Computed values

With r2SCAN+U, we obtain for MgFe2Cr3O8 (Cm) an electron band mass of 37.00 m_e.
With r2SCAN+rVV10, we obtain for AgTcH$_{2}$F$_{8}$ (P$\bar{1}$, no. 2) an electron band mass of 36.00 m_e.
Calculations on Cs$_{3}$K(NO$_{3}$)$_{2}$ (P$\bar{3}$m1, no. 164) with r2SCAN yield an electron band mass of 31.00 m_e.
Calculations on La$_{2}$GeNbN$_{5}$ (Cmc2$_{1}$, no. 36) with r2SCAN yield an electron band mass of 0.54 m_e.